Computed values

With r²SCAN, we obtain for niobium carbide (P-6m2) a product of resistivity and electron mean free path in the ab plane of 6.585 10⁻¹⁶ Ω m² and a ρλ along the c-axis of 8.915 10⁻¹⁶ Ω m².
With r²SCAN, we obtain for AlB2-type vanadium diboride a product of resistivity and electron mean free path in the ab plane of 7.955 10⁻¹⁶ Ω m² and a ρλ along the c-axis of 6.174 10⁻¹⁶ Ω m².